First-principles data

| Compound | Space group | System | Theory | Result |
|---|---|---|---|---|
| NbSeI(110) slab | F$\bar{4}$3m | slab thickness = 9.4 Å | DFT (r2SCAN) | ionization potential (IP) 4.95 eV |
| MgPdF$_4$(010) slab | Cmmm | slab thickness = 13.3 Å | PBEsol+DMFT | largest long-lived d-shell local moment in the paramagnetic state 1.902 μB; instantaneous d-shell moment (maximum over sites) 1.928 μB |
| La$_3$FeAu(010) slab | C2/m | slab thickness = 3.8 Å | HISS | electronic density of states near the Fermi level (within about 0.2 eV) 0.473 states/eV per atom; spin polarisation of the electronic states near the Fermi level -4.07 %; maximum site-projected spin moment 1.550 μB |
| ZnIn2GeN4 | I-42m | (100) surface, 9.5 Å film | DFT-LDA | E$_{vac}$ − E$_F$ 5.93 eV |
| TaSi$_3$C$_4$ | P3m1 | vanadium atom occupying a Si lattice site (site 2 of 3), 1/12 substitution | DFT (PBEsol) | ΔE$_{sub}$ 1.27 eV |
| La4Ge2As | I-42d | Si substituting for As, 1 in 4 | DFT (PBEsol) | electronic density of states near the Fermi level (within about 0.4 eV) 0.682 states/eV per atom |
| ScHfTe4 | P2/m | sheet, 3 layers | vdW-DF-cx | electronic density of states near the Fermi level (within about 0.2 eV) 0.367 states/eV per atom |
| In4N2PAs | P3m1 | neutral In vacancy (next to 3 N), 32-atom cell | DFT-LDA | electronic density of states near the Fermi level (within about 0.4 eV) 0.306 states/eV per atom |
| AlGeTe$_3$ | P$\bar{3}$1m | nanosheet, 2-layer stack | DFT (r2SCAN) | harmonic average of the effective mass of holes over crystal directions 0.232 m_e |
| In$_3$Ga$_3$AlSb$_7$ | P1 | neutral $\mathrm{Al_{In}}$ (site 1 of 3), simulation box of 28 atoms | DFT (r2SCAN) | mean outward relaxation of the nearest neighbours around the defect -0.123 angstrom; maximum host-atom displacement 0.138 angstrom |
| Zn$_2$GeSi$_2$O$_8$ | C2/m | neutral $\mathrm{v_{O}}$ (next to 3 Si and 1 Zn), simulation box of 39 atoms | hybrid DFT (HSE06) | calculated widest band gap in the vicinity of the Fermi level 3.345 eV; calculated energy of the lowest unoccupied state relative to the highest occupied state 3.345 eV |
| Zn$_4$S$_2$SeTe | I$\bar{4}$ | $\mathrm{Sb_{Se}}$, 1/5 substitution | r2SCAN+rVV10 | M$_{tot}$ per cell 1 μB; maximum site-projected spin moment 0.240 μB |